DFT results

- spinel Mn ferrite (Fd$\bar{3}$m, No. 227): PBE (remark: not the ground state; doubtful) density of states within about 0.4 eV of the Fermi level 1.040 states/eV per atom, spin polarisation near the Fermi level -4.62 %
- SnGeSiN$_4$ (Pm, No. 6), neutral $\mathrm{Ge_{Si}}$ (site 1 of 2), pure-element reservoirs, 28-atom supercell: PBEsol formation energy 2.02 eV
- NaLiH4O2Cl2 (Cmcm): PBE density 1.730 g/cm³, mean distance to the nearest neighbour 1.477 Å, lattice constant a 7.965 Å, lattice constant b 8.059 Å, lattice constant c 8.188 Å, mean distance from Li to its 2 nearest neighbours 2.013 Å
- GeSb$_2$Se$_2$Te$_2$ (R3m, No. 160): LDA volume 27.1 Å³/atom